formula & symmetry & system & theory & remark & result \\
\hline
Ni$_2$In contact to 6H-SiC(0001) & - & - & DFT-r2SCAN & - & areal energy density of the interface 0.93 J m⁻² \\
Sr$_3$Al$_3$Ge$_2$SbO$_{14}$ & No. 150 & As replacing Ge, defect formation energy minimized over growth conditions & r2SCAN with HSE06 band edges & - & ΔH$_f$ (E$_F$ = E$_{VBM}$ + E$_g$/2) -0.03 eV \\
In$_3$SbS$_6$ & No. 11 & electron carriers & r2SCAN with spin–orbit coupling & - & peak relaxation-time-normalized power factor at 900 K 40 ×10¹⁰ W/(m K² s) \\
AgMg$_2$GaTe$_4$ & No. 121 & - & r2SCAN+rVV10 and r2SCAN & - & polaronic hole mass 0.69 m0 \\
anhydrite (CaSO4) & Cmcm & at 600 K & DFT-r2SCAN & - & 4ph percentage of the scattering rate of heat-carrying modes 25; Wigner coherence term as a percentage of total κ$_L$ 13 \\
NpRhIr2B2 & Cmmm & 193Ir Mössbauer spectrum & DFT-r2SCAN & - & quadrupole splitting ΔE$_Q$ of Ir 1.96 mm/s; V$_{zz}$(Ir) 11.4 ×10²¹ V/m²; η of the EFG at Ir 0.86 \\
Cl as an interstitial at the interface of TiSi(001) on Si(111) & - & 1.95×10¹⁴ per cm² & DFT-r2SCAN & another sort of site lies lower; the contact is strongly strained; an idealized interface; this method failed its lab check & energy of segregation from the silicon interior to the interface -1.08 eV; bulk-to-interface segregation energy ΔE$_{seg}$ (TiSi bulk reference) -2.05 eV; site energy inside TiSi with respect to that inside Si 0.96 eV \\
Ca$_4$Al$_6$O$_{13}$(100) [I$\bar{4}$3m] with a BaTiO$_3$(100) [Amm2] overlayer & - & - & r2SCAN+rVV10 & - & interface dipole Δ 1.55 eV \\
RbAg$_2$SbS$_4$ & No. 154 & r2SCAN+rVV10 optimized structure & G0W0@PBE & - & theoretical energy band gap 1.8 eV \\
V2Ru3Ir3 & P-6m2 & 193Ir Mössbauer spectrum & DFT-r2SCAN & - & quadrupole splitting ΔE$_Q$ of Ir -0.65 mm/s; V$_{zz}$(Ir) -4.21 ×10²¹ V/m²; η of the EFG at Ir 0.20 \\
Zr$_4$Ta$_2$C$_5$ & No. 12 & neutral Ta vacancy defect, μ_Ta at the Ta-rich limit & DFT-r2SCAN & - & unrelaxed E$_{form}$ 7.49 eV \\
CaFeIrSi$_2$ & No. 119 & iridium-193 Mössbauer spectra & DFT-r2SCAN & - & quadrupole splitting ΔE$_Q$ of Ir 0.81 mm/s; V$_{zz}$(Ir) 4.73 ×10²¹ V/m²; η of the EFG at Ir 0.85 \\
ordered Zr$_{0.5}$Ti$_{0.5}$O$_2$ & No. 13 & Nb replacing Zr & r2SCAN with HSE06 band edges & further charges may be stable & trap level E$_t$ − E$_v$ (1+/0) 3.59 eV; trap depth E$_c$ − E$_t$ (1+/0) 1.15 eV \\
Ag$_2$HgI$_3$Br & No. 8 & - & r2SCAN+rVV10 & - & V$_{zz}$(Hg) 12.6 ×10²¹ V/m²; η of the EFG at Hg 0.40; absolute value of eQV_zz/h at the mercury nucleus 118 MHz; highest NQR transition frequency for Hg 60.7 MHz \\
Sr$_3$Au$_2$In$_4$ & No. 12 & - & DFT-r2SCAN & - & V$_{zz}$(Au) 38.3 ×10²¹ V/m²; η of the EFG at Au 0.09; absolute value of eQV_zz/h at the gold nucleus 507 MHz; highest NQR transition frequency for Au 254 MHz \\
V$_2$RhIr & No. 38 & - & DFT-r2SCAN & - & V$_{zz}$(Ir) 6.68 ×10²¹ V/m²; η of the EFG at Ir 0.12; absolute value of eQV_zz/h at the iridium nucleus 132 MHz; highest NQR transition frequency for Ir 66.1 MHz \\